{"formula": "self-trapped holes (a peroxide at charge +2) in amorphous InGaZnO4 (cooled at 3 K/ps)", "case": "on atoms within a few Å of an O site at the top of the valence band, originally bonded to Ga at 1.84 Å, Ga at 1.90 Å, Zn at 1.97 Å, In at 2.22 Å", "xc": "HISS", "remark": "a learned potential made the glass; not checked against measurements, and a related check on crystals missed; one site in one model", "trap depth E_c − E_t (0/2+) [eV]": 2.24, "trap level E_t − E_v (0/2+) [eV]": 1.35}
{"formula": "Al3Sc", "sg": "Pm-3m", "case": "free-standing 0.72 nm thick (110) film, 5 atomic layers, both faces Al-terminated, 300 K, current along [1-10]", "xc": "r2SCAN meta-GGA", "remark": "not checked against measurements", "ballistic electrical conductance per unit width with a rigid -0.2 eV shift of the Fermi level [G₀/nm]": 4.96, "ballistic electrical conductance per unit width with a rigid -0.1 eV shift of the Fermi level [G₀/nm]": 6.02, "ballistic electrical conductance per unit width with a rigid +0.1 eV shift of the Fermi level [G₀/nm]": 6.08, "ballistic electrical conductance per unit width with a rigid +0.2 eV shift of the Fermi level [G₀/nm]": 6.02}
{"formula": "gas-phase reaction e + ZrCl2Br2 → ZrClBr2 + Cl⁺ + 2e", "xc": "PBE0-D3(BJ)//ωB97X-D3(BJ)", "remark": "not checked against measurements", "thermochemical threshold at 0 K [eV]": 17.83}
{"formula": "clean Mo(110) surface", "case": "N atom (in C8H24N4Ta; bonded to 2 C and Ta) of the adsorbed product of the step Ta(NMe2)5 → Ta(NMe2)4* + NMe2*, θ = 0.89 nm⁻²", "xc": "r²SCAN+rVV10", "remark": "the product may have lower forms", "min. N-C bond distance [Å]": 1.44, "d_max(N–C) [Å]": 1.45, "N–Ta bond length [Å]": 2.05, "vertical offset Δz from the highest non-H atom of the pre-adsorption surface [Å]": 4.6}
{"formula": "NiLuC2", "sg": "Amm2", "xc": "DFT (PBEsol)", "remark": "not checked against measurements; the lattice has imaginary phonons at 295 K in one or more functionals", "ballistic-limit conductance per cross-sectional area, current crossing the (001) plane [×10¹⁵ S/m²]": 0.206, "ballistic-limit conductance per cross-sectional area, current crossing the (100) plane [×10¹⁵ S/m²]": 0.589, "ballistic-limit conductance per cross-sectional area, current crossing the (010) plane [×10¹⁵ S/m²]": 0.264, "ballistic-limit conductance per cross-sectional area, current crossing the (110) plane [×10¹⁵ S/m²]": 0.475, "ballistic-limit conductance per cross-sectional area, current crossing the (101) plane [×10¹⁵ S/m²]": 0.517, "ballistic-limit conductance per cross-sectional area, current crossing the (011) plane [×10¹⁵ S/m²]": 0.245}
{"formula": "an adlayer of CH3C on Al-terminated RuAl(100)", "case": "1.07 nm² cell", "xc": "optB88-vdW//rev-vdW-DF2", "remark": "not checked against measurements", "mean reaction energy per adsorbate for forming the adlayer from CH4(g) and H2(g), at 7.4 nm⁻² [eV]": 2.70, "mean reaction energy per adsorbate for forming the adlayer from CH4(g) and H2(g), at 8.4 nm⁻² [eV]": 2.74}
{"formula": "gas-phase ion-pair formation e⁻ + Si(tBu)Cl3 → SiCl3⁻ + tBu⁺ + e⁻", "xc": "PBE0-D3(BJ)//ωB97X-D3(BJ)", "remark": "not checked against measurements", "thermochemical threshold at 0 K [eV]": 7.39}
{"formula": "gas-phase dissociative ionization e⁻ + TiCp2Me2 → TiCp2Me⁺ + CH3 + 2 e⁻", "xc": "ωB97M-V//ωB97X-D3(BJ)", "remark": "not checked against measurements", "thermochemical threshold at 0 K [eV]": 8.02}
{"formula": "isolated neutral F–Cd diatomic system", "case": "lowest electronic state found, relative to the separated-atom limit", "xc": "scalar-relativistic PBE0", "remark": "not checked against measurements", "interatomic potential at 1.8 Å [eV]": -2.156}
{"formula": "gaseous Ir(CO)(PMe3)", "case": "name: carbonyl(trimethylphosphine)iridium", "xc": "PBE0-D3(BJ)//ωB97X-D3(BJ)", "remark": "not checked against measurements; includes a large, rough spin-orbit shift", "ionization energy (adiabatic) [eV]": 6.65, "VEA [eV]": 0.38, "adiabatic EA [eV]": 0.86}
{"formula": "C", "sg": "Fd-3m", "case": "90° Shockley partials, Burgers vector 1/6⟨112⟩, line along ⟨110⟩, glide plane (111), core structure: glide set, with the double-period reconstruction, dipole array with cores 12 Å apart", "xc": "HSE06 on r²SCAN geometries", "remark": "this method missed its lab check", "highest occupied level relative to the bulk VBM (bulk band gap 5.29 eV) [eV]": 0.01, "lowest empty electronic level referenced to the bulk E_v (E_g,bulk = 5.29 eV) [eV]": 4.81}
{"formula": "Ta", "sg": "Im-3m", "case": "single vacancy (V_Ta), at the energy minimum of the migration path", "xc": "r2SCAN meta-GGA", "remark": "the same calculation in PBEsol missed its lab check", "triply degenerate eigenvalue of the elastic dipole tensor (> 0 for dilatation of the crystal) [eV]": -10.1}
{"formula": "the reaction Ni(PF3)4(g) + SiCl4(g) + 2 H2(g) → NiSi(s) + 4 PF3(g) + 4 HCl(g)", "xc": "optB88-vdW//rev-vdW-DF2", "remark": "this method missed its lab check, putting depositions too far uphill", "ΔE_elec of reaction [eV]": 4.12, "Gibbs reaction energy at 200 °C, all gases at 1 bar each [eV]": 0.82, "Gibbs reaction energy at 300 °C, all gases at 1 bar each [eV]": 0.19, "Gibbs reaction energy at 400 °C, all gases at 1 bar each [eV]": -0.43}
{"formula": "isolated Cu adatom on Cu(111) with 0.25 ML of Pb substituted into the surface layer", "xc": "transition-state theory on PBEsol with r²SCAN+rVV10's prefactor", "remark": "not checked against measurements; the added element's arrangement is assumed; the prefactor is assumed, and may be tenfold off", "exchange rate per path with a surface atom at 25 °C [s⁻¹]": 4.6e-05, "exchange rate per path with a surface atom at 100 °C [s⁻¹]": 0.11, "exchange rate per path with a surface atom at 250 °C [s⁻¹]": 730, "exchange rate per path with a surface atom at 400 °C [s⁻¹]": 98000}
{"formula": "otherwise clean Ge(001)-(2×1) surface", "case": "reaction GeH2* → GeH* + H* (decomposition of an adsorbed fragment; the group's H moves to a surface Ge atom that is two bonds from its site) bridging the two atoms of one dimer (Ge and Ge), in-plane supercell area 2.56 nm²", "xc": "transition-state theory on r²SCAN+rVV10", "remark": "this method missed its lab check on barriers", "log10 of the rate coefficient for crossing the barrier, in s⁻¹, at 300 °C": 5.2, "log10 of the rate coefficient for crossing the barrier, in s⁻¹, at 400 °C": 6.4, "log10 of the rate coefficient for crossing the barrier, in s⁻¹, at 500 °C": 7.2}
{"formula": "dissociation of adsorbed Al(CH3)2F into Al(CH3)2* and F* on Al-terminated Al3Ti(110)", "xc": "r²SCAN+rVV10//rev-vdW-DF2", "remark": "the same calculation in rev-vdW-DF2 missed its lab check; further bonds break past the saddle", "barrier height from the adsorbed reactant to the transition state [eV]": 0.73, "transition-state energy referenced to the vapour-phase reactant [eV]": -0.82}